First-principles data

Compound, Space group, Functional, Remark, Result
beta-V3S, -, DFT (r2SCAN), -, percentage lattice strain Δa/a at 1% volume dilatation 0.35; per cent change in c-axis length for a unit-cell volume change of 1 per cent 0.29
Au3CsSe2, "P-3m1, trigonal", r2SCAN+rVV10, -, percentage lattice strain Δa/a at 1% volume dilatation 0.19; per cent change in c-axis length for a unit-cell volume change of 1 per cent 0.62
NiAs-type CrSe, P63/mmc, DFT (r2SCAN), -, percentage lattice strain Δa/a at 1% volume dilatation 0.35; per cent change in c-axis length for a unit-cell volume change of 1 per cent 0.29
columbite-(Fe) (iron(II) niobate), -, r2SCAN+U, "In frozen waves, with the same functional and other k-points, the mode nearest to the one at 92i cm⁻¹ lies at 106i, so that frequency is doubtful", percentage lattice strain Δa/a at 1% volume dilatation 0.29; axial strain ε_b (%) at a volume strain of 1% 0.41; per cent change in c-axis length for a unit-cell volume change of 1 per cent 0.30
In2CdGeN4, "I-42m, tetragonal", DFT (r2SCAN), -, percentage lattice strain Δa/a at 1% volume dilatation 0.28; per cent change in c-axis length for a unit-cell volume change of 1 per cent 0.43
SmSr2SbO6, "P2_1/c, monoclinic", DFT (r2SCAN), -, percentage lattice strain Δa/a at 1% volume dilatation 0.32; axial strain ε_b (%) at a volume strain of 1% 0.33; per cent change in c-axis length for a unit-cell volume change of 1 per cent 0.33
δ-strontium metasilicate, -, DFT (r2SCAN), -, percentage lattice strain Δa/a at 1% volume dilatation 0.39; axial strain ε_b (%) at a volume strain of 1% 0.35; per cent change in c-axis length for a unit-cell volume change of 1 per cent 0.36
HfB2O5, P21/c, DFT (r2SCAN), -, percentage lattice strain Δa/a at 1% volume dilatation 0.39; axial strain ε_b (%) at a volume strain of 1% 0.27; per cent change in c-axis length for a unit-cell volume change of 1 per cent 0.33